First-principles data

A fluorine–boron defect pair (F_i–B_Si) in diamond cubic Si [Fd-3m] (charge 0, C1 but nearly Cs symmetry, local vibrational mode: the highest of 4, mainly a stretch of Si-B) was studied in PBEsol at r2SCAN's lattice, where its harmonic wavenumber for a supercell of 64 lattice sites with single-k-point sampling equals 669 cm⁻¹.

The band of the Hf-O stretch of O bonded to two Hf (mixed with the skeletal bend at Hf bonded to two Cl and two O; one mode per cell) at the reacting site after the step O-H* + O-HfCl3* → (O)2HfCl2* + HCl (earlier: HfCl4 binds at O-H and loses Cl as HCl) on hydroxylated m-HfO2(-111) (2.3 terminal OH and 2.3 μ-OH per nm²) (simulation cell of 1.3 nm²) was studied in r2SCAN+rVV10 (remark: such values missed their lab check in r2SCAN+rVV10; the product may have lower forms; less sure, as it couples to atoms that were held), where its wave number (harmonic) equals 441 cm⁻¹ and its harmonic vibrational frequency upon H-to-D isotopic substitution equals 441 cm⁻¹.

gaseous AlFCl (name: chlorofluoroaluminium) was studied in ωB97X-D3(BJ), where its harmonic frequency 1 of 3 (lowest to highest) equals 190 cm⁻¹, its harmonic frequency 2 of 3 (lowest to highest) equals 516 cm⁻¹ and its harmonic frequency 3 of 3 (lowest to highest) equals 836 cm⁻¹.

Within rev-vdW-DF2, the band of the wag of NH2 bonded to Hf and Si (the lower in wavenumber of 2 such; one mode per cell) at the reacting site after the step N-HfCl3* + NH3 → N-HfCl2(NH2)* + HCl (earlier: HfCl4 binds at N-H and loses Cl as HCl) on β-Si3N4(0001) (NH2: 6.0 nm⁻², NH: 6.0 nm⁻²) (simulation cell of 1.5 nm²) (remark: such values missed their lab check in r2SCAN+rVV10; the product may have lower forms) is found to have a wave number (harmonic) of 849 cm⁻¹.

The band of the bend of CH bonded to two C and Hf (mixed with the C-C stretch of CH bonded to two C and Hf; the highest in wavenumber of 6 such; 2 modes per cell) at the reacting site after the step O-H* + O-Hf(C5H5)(NMe2)2* → (O)2Hf(C5H5)(NMe2)* + HNMe2 (earlier: HfCp(NMe2)3 binds at O-H and loses NMe2 as HNMe2) on amorphous SiO2 with 4.1 OH per nm² (1.5 nm² cell) was studied in r2SCAN+rVV10 (remark: such values missed their lab check in r2SCAN+rVV10; one small patch, and a learned potential made the glass; the product may have lower forms), where its harmonic band position averaged over modes with intensities as weights equals 1465 cm⁻¹ and its harmonic vibrational frequency upon H-to-D isotopic substitution equals 1350 cm⁻¹.

A hydrogen–lithium defect pair (H_i–Li_Zn) in InGaZnO4 [P2/m] (Ga and Zn ordered in rows, charge 0, C1 symmetry, local vibrational mode: the 2nd highest of 3, a bend or wag of H across its bond to O) was studied in HSE06 at r2SCAN's lattice, where its wave number within the harmonic approximation equals 1242 cm⁻¹.

The band of the S-C stretch of CH2 bonded to C and S (mixed with the skeletal bend at CH2 bonded to C and S; one mode per cell) at the reacting site after the step EtSH → SEt* + H* (EtSH dissociates at a bond to H) on bare Co(0001) (0.8 nm² cell) was studied in r2SCAN+rVV10 (remark: such values missed their lab check in r2SCAN+rVV10; the product may have lower forms), where its wave number (harmonic) equals 603 cm⁻¹ and its harmonic vibrational frequency upon H-to-D isotopic substitution equals 574 cm⁻¹.

Within PBEsol at r2SCAN's lattice, C on O's site in alpha-Al2O3 [R-3c] (charge -1, C2 symmetry, local vibrational mode: the highest of 2) (remark: its lab check passed, but had no case like this) is found to have a wave number within the harmonic approximation of 969 cm⁻¹.

Within PBEsol at r2SCAN's lattice, a nitrogen–carbon defect pair (N_i–C_i) in 4H-SiC [P63mc] (4H polytype, charge +1, Cs symmetry, local vibrational mode: the 3rd highest of 5) is found to have a wave number within the harmonic approximation of 1264 cm⁻¹.

gaseous SeO2Cl (name: chlorodioxoselenium) was studied in ωB97X-D3(BJ), where its harmonic frequency 1 of 6 (lowest to highest) equals 219 cm⁻¹, its harmonic frequency 2 of 6 (lowest to highest) equals 258 cm⁻¹, its harmonic frequency 3 of 6 (lowest to highest) equals 331 cm⁻¹, its harmonic frequency 4 of 6 (lowest to highest) equals 400 cm⁻¹, its harmonic frequency 5 of 6 (lowest to highest) equals 934 cm⁻¹ and its harmonic frequency 6 of 6 (lowest to highest) equals 944 cm⁻¹.

Within ωB97X-D3(BJ), gaseous BOF2⁻ (singlet, anion of: difluorooxoboron) is found to have a harmonic frequency 1 of 6 (lowest to highest) of 476 cm⁻¹, a harmonic frequency 2 of 6 (lowest to highest) of 492 cm⁻¹, a harmonic frequency 3 of 6 (lowest to highest) of 701 cm⁻¹, a harmonic frequency 4 of 6 (lowest to highest) of 808 cm⁻¹, a harmonic frequency 5 of 6 (lowest to highest) of 1047 cm⁻¹ and a harmonic frequency 6 of 6 (lowest to highest) of 1643 cm⁻¹.

gaseous IrCl(OH)⁺ (singlet, cation of: chloro(hydroxo)iridium) was studied in ωB97X-D3(BJ) (remark: a ground state's spin is unsure), where its harmonic frequency 1 of 6 (lowest to highest) equals 92 cm⁻¹, its harmonic frequency 2 of 6 (lowest to highest) equals 310 cm⁻¹, its harmonic frequency 3 of 6 (lowest to highest) equals 495 cm⁻¹, its harmonic frequency 4 of 6 (lowest to highest) equals 813 cm⁻¹, its harmonic frequency 5 of 6 (lowest to highest) equals 845 cm⁻¹ and its harmonic frequency 6 of 6 (lowest to highest) equals 3697 cm⁻¹.